Crystal	Space group	Case	Functional	Remark	Surface formation energy [J/m2]
Lu1 Mg1 Zn2(211) surface	Fm-3m, cubic	-	DFT (r2SCAN)	-	1.38
delta-zirconium dihydride(110) surface	Fm-3m, cubic	-	DFT (r2SCAN)	-	1.58
S1 Sb2 Sc3(10-12) surface	P-3m1, trigonal	-	r2SCAN+rVV10	-	0.69
Be4 P2 Se3 Si3(101) surface	P-4m2, tetragonal	-	DFT (r2SCAN)	may be polar	1.10
TlBi	P21/m	(001) surface	DFT (r2SCAN)	-	0.19
C3 Cr4 N1(102) surface	Fmm2, orthorhombic	no spin	DFT (r2SCAN)	-	3.65
As3 Co2 Na1 Ti1 W1(0001) surface	P3m1, trigonal	no spin	DFT (r2SCAN)	may be polar	0.70
Al1 Ga4 K1 P6 Sn1(11-20) surface	P3m1, trigonal	-	DFT (r2SCAN)	-	0.87
Ag3 Cu1 Si2 Te6(011) surface	P-1, triclinic	-	r2SCAN+rVV10	-	0.32
Al2 Mn1 Ni4 Si1(01-15) surface	R-3m, rhombohedral	-	DFT (r2SCAN)	-	1.79
ordered ZnIn3.75Ga0.25ON4(010) surface	P1, triclinic	-	r2SCAN+rVV10	-	1.57
Be1 S2 Zn1(110) surface	Cm, monoclinic	-	DFT (r2SCAN)	-	0.68
MgH2	Cmce	(001) surface	r2SCAN+rVV10	-	0.09
C3 Hf8 N2(20-1) surface	C2/m, monoclinic	-	DFT (r2SCAN)	-	1.93
ZnGa2O4 (zinc gallate)	P4122, tetragonal	(110) face	DFT (r2SCAN)	-	1.23
B11 Be1 Sc2 Y2 Zr2(203) surface	Pm, monoclinic	-	DFT (r2SCAN)	-	2.21